Simulation summary

KInS in P21/m, +1% biaxial strain in the (001) plane by DFT (PBEsol) (remark: without LO-TO splitting) -> highest-frequency Γ mode without LO–TO splitting 224 1/cm
Mg2ZrPt4Ge (magnesium zirconium platinum germanide) in P4/mmm, #123 by OFR2 -> calculated electronic band gap 0.0 eV
BaPbBO3Br in P3, #143 by r2SCAN meta-GGA -> harmonic average of the effective mass of holes over crystal directions 2.207 m_e, ω_max(Γ) of the simulation cell 1219 1/cm
KSrRhF6 (potassium strontium rhodium fluoride) in P312, #149 by r²SCAN-L (remark: doubtful) -> conduction-band effective mass 4.87 m_e
ordered In0.2Al0.8P0.8As0.2 in R3m, #160, +2% axial strain along [1-100] at fixed cross-section by DFT (PBEsol) -> softest optical mode frequency at q = 0 (negative if unstable) 48.59 1/cm, mean high-frequency relative permittivity 9.067, orientationally averaged refractive index in the long-wavelength limit 3.011
V-Mo-Pt compound VMoPt4 in Pmmm, #47 by r2SCAN meta-GGA -> lattice constant a 2.736 angstrom, cell length b 3.897 angstrom, unit-cell parameter c 8.310 angstrom, D_calc 17.38 g/cm³, mean NN distance 2.711 angstrom, average bond length from Mo to its 12 closest atoms 2.757 angstrom
SnSc4Se7 (tin scandium selenide) in P-3m1, #164 by rVV10 -> conduction-band effective mass 3.04 m_e
Cs4HgP2 in R-3m by GAM (remark: doubtful) -> mean high-frequency relative permittivity 5.166, orientationally averaged refractive index in the long-wavelength limit 2.273